First-principles data

At the r²SCAN+rVV10 level, Fm-3m Pb(100) on P63/mmc Mg3BN3(10-12) (remark: this method failed a lab check: work of separation) shows a work of separation of 0.90 J/m².